Simulation summary

At the ωB97X-D3(BJ) level, gaseous BCl2(NiPr2)⁻ (doublet, anion of: dichloro(diisopropylamino)borane) (remark: the ion is at best metastable) shows a maximum Hirshfeld spin population ρ_s(Cl) of 0.11 and a NiPr2 ligand Hirshfeld spin population of 0.18.